r2SCAN predicts that rhombohedral Ca2P in #166 has a ρ_calc of 1.75 g/cm3 and a DOS at EF of 0.47 per eV per atom.
r2SCAN predicts that cubic VRuOsGa in #216 has a ρ_calc of 12.70 g/cm3, a formation energy with respect to competing phases of -5 meV/atom, a cohesive energy of the solid of 5.92 eV/atom and a DOS at EF of 0.15 per eV per atom.
r2SCAN predicts that cubic SrIn3 in #221 has a ρ_calc of 6.40 g/cm3, a formation energy with respect to competing phases of 100 meV/atom, a cohesive energy of the solid of 2.63 eV/atom and a DOS at EF of 0.45 per eV per atom.
r2SCAN gives tetragonal La2YBi3Te2 in #139 a ρ_calc of 7.83 g/cm3, a formation energy with respect to competing phases of 26 meV/atom, a cohesive energy of the solid of 4.24 eV/atom and a DOS at EF of 0.22 per eV per atom.
r2SCAN gives Li3Ni2Si2 in R-3m a ρ_calc of 3.92 g/cm3, a formation energy with respect to competing phases of -29 meV/atom, a cohesive energy of the solid of 3.77 eV/atom and a DOS at EF of 0.31 per eV per atom.
r2SCAN gives hexagonal NbV2 in #194 a ρ_calc of 7.15 g/cm3, a formation energy with respect to competing phases of -63 meV/atom, a cohesive energy of the solid of 5.32 eV/atom and a DOS at EF of 0.84 per eV per atom.
r2SCAN gives In3AsSe3 in R3m a ρ_calc of 5.34 g/cm3, a formation energy with respect to competing phases of 1 meV/atom and a cohesive energy of the solid of 3.13 eV/atom.
r2SCAN+rVV10 predicts that orthorhombic AgHgSI in #33 has a ρ_calc of 6.70 g/cm3, a formation energy with respect to competing phases of -5 meV/atom and a cohesive energy of the solid of 2.37 eV/atom. In the lab, AgHgSI (high-temperature orthorhombic) shows a density of 6.7 g/cm³ (X-ray density).
r2SCAN predicts that cubic NaMgSb in #216 has a ρ_calc of 3.36 g/cm3, a formation energy with respect to competing phases of 68 meV/atom and a cohesive energy of the solid of 2.37 eV/atom.
PBE predicts that orthorhombic RbAg2Cu2Se2S in #63 has a ρ_calc of 5.25 g/cm3, a formation energy with respect to competing phases of 81 meV/atom, a cohesive energy of the solid of 2.96 eV/atom and a DOS at EF of 0.30 per eV per atom.
r2SCAN gives trigonal Li3YN2 in #164 a ρ_calc of 3.87 g/cm3, a formation energy with respect to competing phases of 50 meV/atom and a cohesive energy of the solid of 3.97 eV/atom.
r2SCAN+rVV10 gives LiPb2Br5 in I4/mcm a ρ_calc of 5.22 g/cm3, a formation energy with respect to competing phases of 77 meV/atom and a cohesive energy of the solid of 3.05 eV/atom.
r2SCAN gives tetragonal BaCeAl2O6 in #123 a ρ_calc of 6.46 g/cm3, a formation energy with respect to competing phases of 112 meV/atom and a cohesive energy of the solid of 6.36 eV/atom.
r2SCAN gives hexagonal Ti2ZnC in #194 a ρ_calc of 5.25 g/cm3, a formation energy with respect to competing phases of 62 meV/atom, a cohesive energy of the solid of 5.23 eV/atom and a DOS at EF of 0.51 per eV per atom.
r2SCAN predicts that monoclinic MgAs2P2 in #14 has a ρ_calc of 3.64 g/cm3, a formation energy with respect to competing phases of 37 meV/atom and a cohesive energy of the solid of 3.16 eV/atom.
r2SCAN gives cubic Sc4H7 in #215 a ρ_calc of 2.87 g/cm3, a formation energy with respect to competing phases of 11 meV/atom, a cohesive energy of the solid of 3.65 eV/atom and a DOS at EF of 0.19 per eV per atom.